r²SCAN+rVV10 gives a 3-layer stack of α-In2Se3-type In2S3 (fourfold side down) in AbBcA BaAcB AbBcA stacking (stacking written from the bottom layer up, anion sites capitalized) (remark: not checked against measurements) a magnitude of the electrostatic potential step across a lone α-In2Se3-type In2S3 layer on this lattice of 1.64 V.